Q: What does PBEsol+DMFT give for Mn3FePt4 [P4/mmm] (remark: not the ground state)?
A: The largest lasting moment of a d shell in the paramagnet is 3.990 μB and the largest instantaneous moment of a d shell is 4.089 μB.

Task: estimate the PBEsol+DMFT result for BaMn2In2 [I4/mmm].
Answer: largest lasting moment of a d shell in the paramagnet 3.743 μB and largest instantaneous moment of a d shell 3.838 μB

Q: What does PBEsol+DMFT give for D022 VPt3 [I4/mmm] (+0.75% biaxial strain in the (100) plane)?
A: The largest lasting moment of a d shell in the paramagnet is 0.677 μB, the largest instantaneous moment of a d shell is 1.984 μB and the mass enhancement of the quasiparticles is 1.421.

Q: What does PBEsol+DMFT give for CoInAl4 [Pm]?
A: The largest lasting moment of a d shell in the paramagnet is 0.151 μB, the largest instantaneous moment of a d shell is 1.343 μB and the mass enhancement of the quasiparticles is 1.208.

Q: What does PBEsol+DMFT give for GdCuF6 [R-3m] (in the LaCuF6 lattice)?
A: The largest lasting moment of a d shell in the paramagnet is 1.795 μB and the largest instantaneous moment of a d shell is 1.843 μB.

Q: What does PBEsol+DMFT give for Fe2CoNi4 [Imm2]?
A: The largest lasting moment of a d shell in the paramagnet is 2.174 μB and the largest instantaneous moment of a d shell is 2.553 μB.

Task: estimate the PBEsol+DMFT result for CoPtSi [P4/nmm].
Answer: largest lasting moment of a d shell in the paramagnet 0.239 μB, largest instantaneous moment of a d shell 1.360 μB and mass enhancement of the quasiparticles 1.389

Task: estimate the PBEsol+DMFT result for Ta7Co [Pm-3].
Answer: largest lasting moment of a d shell in the paramagnet 0.199 μB, largest instantaneous moment of a d shell 1.552 μB and mass enhancement of the quasiparticles 1.062

Task: estimate the PBEsol+DMFT result for FeSbO4 [I41md].
Answer: largest lasting moment of a d shell in the paramagnet 4.693 μB and largest instantaneous moment of a d shell 4.722 μB

Q: What does PBEsol+DMFT give for ZrMoVN3 [Imm2]?
A: The largest lasting moment of a d shell in the paramagnet is 0.218 μB, the largest instantaneous moment of a d shell is 1.716 μB and the mass enhancement of the quasiparticles is 1.169.

Q: What does PBEsol+DMFT give for IrCo5 [P-62m]?
A: The largest lasting moment of a d shell in the paramagnet is 0.653 μB, the largest instantaneous moment of a d shell is 1.599 μB and the mass enhancement of the quasiparticles is 1.866.

Q: What does PBEsol+DMFT give for Nb6ZnBi2 [P-62m] (on the lattice of Zr6ZnBi2)?
A: The largest lasting moment of a d shell in the paramagnet is 0.164 μB, the largest instantaneous moment of a d shell is 1.823 μB and the mass enhancement of the quasiparticles is 1.161.

Task: estimate the PBEsol+DMFT result for V2Se [P4/nmm].
Answer: largest lasting moment of a d shell in the paramagnet 0.267 μB, largest instantaneous moment of a d shell 1.907 μB and mass enhancement of the quasiparticles 1.306

Q: What does PBEsol+DMFT give for La2TiZnSb2O2 [P-4m2]?
A: The largest lasting moment of a d shell in the paramagnet is 0.606 μB, the largest instantaneous moment of a d shell is 1.763 μB and the mass enhancement of the quasiparticles is 1.420.

Q: What does PBEsol+DMFT give for Co3RuAg6Cu6 [Pm]?
A: The largest lasting moment of a d shell in the paramagnet is 1.425 μB, the largest instantaneous moment of a d shell is 1.802 μB and the mass enhancement of the quasiparticles is 3.433.

Q: What does PBEsol+DMFT give for BaYMn4P4 [P4/mmm] (at 4.5 gigapascals)?
A: The largest lasting moment of a d shell in the paramagnet is 1.113 μB, the largest instantaneous moment of a d shell is 2.175 μB and the mass enhancement of the quasiparticles is 2.528.